| Crystal | Space group | System | Theory | Remark | Result |
|---|---|---|---|---|---|
| amorphous indium zinc oxide with an atomic In:Zn ratio of 5:1 | - | In atom (bonded to 6 O; to 5 O without the defect; 2.65 Å from the defect) at interstitial H (charge +1; as a hydroxyl; nearest metals In at 2.5 Å, In at 2.7 Å, In at 2.8 Å, In at 2.8 Å and In at 2.9 Å) | r2SCAN | not checked against measurements; a learned potential made the glass; without the cell's charged background, about 0.2 eV higher per unit of positive charge; with the core hole its sign may differ | initial-state contribution to the In 1s binding energy shift from the average over In atoms in the defect-free film 0.08 eV; initial-state In 1s core-level shift (CLS) from the same atom's binding energy in the pristine structure 0.02 eV |
| 4H-SiC | P63mc | As on Si's site next to interstitial H, 4H polytype, charge +1, spin 1/2, on the quasi-cubic site of Si, about Cs symmetry, nucleus: Si with 4 C at 1.87 Å and 1 H at 1.94 Å, 3.26 Å from the atom with the most spin | DD-PBE0 on HSE06 geometries | this charge is never the stable one; the isotropic part lacks core polarization | ²⁹Si Fermi contact term -43.3 MHz; b(²⁹Si) (A∥ = a + 2b) -2.80 MHz |
| gaseous Me2O | - | name: dimethyl ether | ωB97X-D3(BJ) | - | length of the shortest C-H bond 1.091 Å; maximum bond length d_max(C–H) 1.099 Å; C–O bond length 1.408 Å |
| gaseous La(iPrCp)2 | - | name: bis(isopropylcyclopentadienyl)lanthanum | r²SCAN-D4//ωB97X-D3(BJ) | not checked against measurements; a ground state's spin is unsure | adiabatic electron affinity Eea 0.50 eV; vertical detachment energy of the anion 0.48 eV |
| CCHCHCHC* → CHCHCHC* + C* on O/Ru(0001) (O precoverage = 9.8 nm⁻²) | - | 1.02 nm² cell | RPBE//rev-vdW-DF2 | not checked against measurements | reaction energy E_rxn, non-interacting separate adsorbates 1.90 eV |
| AlCl3 on hydroxyl-covered β-Ga2O3(010), terminal OH density 5.8 nm⁻², bridging OH density 5.8 nm⁻² | - | coverage 0.73 per nm², intact | r²SCAN+rVV10 | at best metastable, as a reacted form is lower in r2SCAN+rVV10 | distortion energy of the surface on adsorption 2.04 eV; deformation energy of the adsorbate 3.20 eV; adsorbate-surface interaction energy relative to the deformed fragments -7.90 eV; dispersion component of the adsorption energy from the nonlocal correlation functional -0.54 eV; adsorption ΔZPE 0.05 eV; maximum harmonic frequency of the adsorbate 468 1/cm |
| initially clean a-HfO2 after O → 2 Br exchange at 2.5 O sites per nm² | - | 1.20 nm² cell | r²SCAN+rVV10 | a rebuilt layer, which a real surface needn't reach; from a provisional projection; one patch of a glass that a learned potential made | average ICOHP of the Br-Hf bonds for added Br coordinated to 2 Hf -2.82 eV; ICOBI_avg (Br–Hf) for added Br with 2 Br–Hf bonds 0.48 |
| Nd/Ta co-substituted rutile TiO2 (1 Nd and 1 Ta per 8 f.u., each replacing one Ti) | - | lowest arrangement found, stress-free, space group P1, the ideal rutile cell's axes a ≤ b | PBEsol | the same calculation in r2SCAN+rVV10 missed its lab check; functionals give different forms of the rutile cell; the cell is polar, so this may be a frozen ferroelectric's response; undoped rutile TiO2 comes out much too soft | soft-mode frequency along the a axis 227 1/cm; soft phonon frequency for polarization along b 210 1/cm; ω_soft (E ∥ c) 101 1/cm; relative contribution of the soft mode to the lattice dielectric constant along a 0.17; Δε_soft/ε_ion along b 0.14; soft-mode fraction of the ionic dielectric constant along c 0.33 |